DFT results

Crystal, Symmetry, Method, Density [g/cm³], Energy above competing phases [meV/atom], Cohesive energy [eV/atom]
BaCaBe4N4, #125, r2SCAN, 3.77, -3, 5.06